## amorphous InGaZnO4 (cooled at 3 K/ps), O atom (bonded to 1 In, 1 Ga and 2 Zn; to 2 Ga and 2 Zn without the defect; 3.01 Å from the defect) at interstitial H (charge -1; as a hydroxyl; nearest metals Ga at 2.3 Å, Zn at 2.5 Å, Zn at 2.6 Å, In at 3.0 Å and Zn at 3.1 Å)
r²SCAN results
remark: such values missed their lab check; a learned potential made the glass; it may ionize in a larger cell; metals trap two of the electrons, and in HSE06 such forms are almost never as stable as charge +1
quadrupole coupling C_Q of ¹⁷O: -2.23 MHz
field-gradient asymmetry η: 0.82

## amorphous multicomponent oxide with In, Ga and Zn cations in a mole ratio of 2:1:1, O atom (bonded to 2 In and 1 Ga; 3.69 Å from the defect) at an O vacancy (charge +2; the missing O was bonded to 4 In; nearest metals In at 2.1 Å, In at 2.2 Å, In at 2.6 Å, In at 2.9 Å and In at 3.5 Å)
r²SCAN results
remark: such values missed their lab check; a learned potential made the glass
quadrupole coupling C_Q of ¹⁷O: 4.84 MHz
field-gradient asymmetry η: 0.10